Sn2Ge9C [P3m1]
functional: PBEsol
mean density of states in a window of roughly ±0.4 eV centred on EF: 0.147 states/eV per atom

VAu5 [P2/m], -0.75% biaxial strain in the (001) plane
functional: SevenNet-l3i5 (machine-learned potential)
V/N: 17.5 A^3/atom

MoNiAl₂ intermetallic [Fm-3m, #225], (001) in-plane biaxial strain of +3%, no out-of-plane cell relaxation
functional: HSE03
remark: doubtful
strain energy per atom: 26.40 meV per atom

V₅Co intermetallic [P4/mmm, #123]
functional: PBEsol
compression modulus: 214 GPa